Computed values

- rock-salt PbSe (space group Fm-3m), (001) surface, 12.4 Å film: r2SCAN meta-GGA γ_surf 0.20 J/m^2
- CoCu2S4 (space group Imma, no. 74): r2SCAN meta-GGA volume 15.7 Å^3/atom
- N3Ti2Zr (space group Immm, no. 71), (0 1 0)-oriented surface, 8.8-Å-thick slab: r2SCAN meta-GGA WF 2.50 eV
- ZrSnS2Se2 (space group Pm), neutral S vacancy (next to 1 Sn and 2 Zr), 24-atom cell, from the pure elements: DFT-LDA energy of formation 1.77 eV